AM05 gives HfZrGe2O8 [I-4] (remark: doubtful: it includes the strain energy of another functional's geometry) a formation energy of -2.6 eV per atom.

r2SCAN predicts that CuGaAsCl [I212121] (remark: doubtful: it includes the strain energy of another functional's geometry) has a formation energy of -0.4 eV per atom.

r2SCAN+rVV10 predicts that HfWCN [R3m] (remark: doubtful: it includes the strain energy of another functional's geometry) has a formation energy of -0.9 eV per atom.

AM05 predicts that Nb2O5 [Pmmn] has a formation energy of -2.7 eV per atom. As measured, Nb2O5 (phase not stated) has a formation enthalpy of -2.869 eV/atom (298 K).

vdW-DF-C09 gives SnZr2CGe2 [P3m1] a formation energy of 0.2 eV per atom.

PET-OMat-S (machine-learned potential) gives TiTaNbC3 [P-3m1] (0% unlike-species pairs, P-3m1 ordering) a formation energy of -0.7 eV per atom.

PBE gives TaW [Cmmm] a formation energy of -0.1 eV per atom.

AM05 predicts that HfNiSi2 [Pmm2] (remark: doubtful: it includes the strain energy of another functional's geometry) has a formation energy of -0.5 eV per atom.

r2SCAN predicts that Ag2Au7Sn3 [P3m1] (remark: doubtful: it includes the strain energy of another functional's geometry) has a formation energy of 0.0 eV per atom.

PBE gives Hf3Si3N8 [Pm] (remark: doubtful: it includes the strain energy of another functional's geometry) a formation energy of -1.1 eV per atom.

PET-MAD-S 1.6+D3(BJ) (machine-learned potential) gives Cd2Zn2Se2TeS [P3] a formation energy of -0.7 eV per atom.

PBE predicts that YSc2Al2N5 [R-3m] has a formation energy of -1.5 eV per atom.

WC predicts that NiFe [R-3m] (remark: doubtful: it includes the strain energy of another functional's geometry) has a formation energy of 0.0 eV per atom.

PBE+rVV10L predicts that Ge2BiSb3Se8 [C222] (remark: doubtful: it includes the strain energy of another functional's geometry) has a formation energy of -0.2 eV per atom.

RPBE predicts that KScO2 [R-3m] has a formation energy of -2.7 eV per atom.

r2SCAN+D4 predicts that Al4AsN3 [Cm] has a formation energy of -1.1 eV per atom.

SevenNet-0 (machine-learned potential) gives RuCoNi [Cm] a formation energy of 0.1 eV per atom.

RPBE gives WP [P63mc] a formation energy of 0.1 eV per atom.

RPBE gives ordered InGa0.5Al0.5Se3 [Cm] (remark: doubtful: it includes the strain energy of another functional's geometry) a formation energy of -0.5 eV per atom.

PBE+U gives Li2Cu3MnF8 [R-3m] a formation energy of -2.2 eV per atom.

r2SCAN gives PbSrHfSnO6 [Pmmm] a formation energy of -2.6 eV per atom.

PBEsol predicts that MgMnTe2 [Cm] has a formation energy of -0.4 eV per atom.

PBE+U gives Mn4AuNi3O12 [Im-3] a formation energy of -1.3 eV per atom.

PET-OMat-S (machine-learned potential) predicts that PdCuCoSn [Pmm2] has a formation energy of 0.0 eV per atom.